We ran DFT (PBEsol) on orthorhombic MgHf2O5 (space group Cmcm, no. 63) (remark: without LO-TO splitting) and found that its highest optical phonon frequency at Γ is 741 cm-1.